DFT results

At the DFT (r2SCAN) level, orthorhombic LiFeVO₄ [Imma, No. 74] shows a largest atomic moment of 3.47 μB, a magnetisation of 0.67 T, a size of the spin polarisation at Fermi level of 100 % and a lead of parallel spins over the best other order of 8 meV per magnetic atom.

At the r2SCAN+rVV10 level, tetragonal Cs₃MnI₅ [I4/mcm, No. 140] (remark: the magnetic order is undecided) shows a net magnetic moment of 0.00 μB/atom.

At the r2SCAN+rVV10 level, orthorhombic NaCa₂LaS₄ [Cmmm, No. 65] shows a density of 3.21 g/cm³, an energy above competing phases of 14 meV/atom and a cohesive energy of 5.06 eV/atom.

At the DFT (r2SCAN) level, IrZn3 [P63/mmc] shows a net magnetic moment of 0.00 μB/atom.

At the DFT (r2SCAN) level, trigonal LiPdGaF₆ [P-31c, No. 163] shows a formation energy of -2.48 eV/atom.

At the DFT (r2SCAN) level, hexagonal NaZnGe [P6₃/mmc, No. 194] shows a shear modulus of 27 GPa and a Young's modulus of 64 GPa.

According to hybrid DFT (HSE06), monoclinic NiGaO(AsO₄) [C2/c, No. 15] has a volume of 11.4 Å³/atom.

At the DFT (r2SCAN) level, monoclinic molybdenum tetraphosphide [C2/m, No. 12] shows a volume of 16.3 Å³/atom.

At the DFT (r2SCAN) level, tetragonal Li₂GdGaS₄ [I-42m, No. 121] shows a density of 4.05 g/cm³, an energy above competing phases of 90 meV/atom and a cohesive energy of 4.27 eV/atom.

At the DFT (r2SCAN) level, triclinic LiRh(AsO₄)F [P-1, No. 2] shows a volume of 11.3 Å³/atom.

At the DFT (PBE) level, AlOI [Pca21] shows a density of 3.75 g/cm³, an energy above competing phases of 58 meV/atom and a cohesive energy of 4.52 eV/atom.

At the r2SCAN+rVV10 level, LaAgGa2 [Cmcm] (no spin) shows a shear modulus of 34.7 GPa and a Young's modulus of 91.1 GPa.